Simulation summary

r2SCAN+rVV10 run on SrGa2UCl8 (P2/m) finished: μ_0M = 0.063 T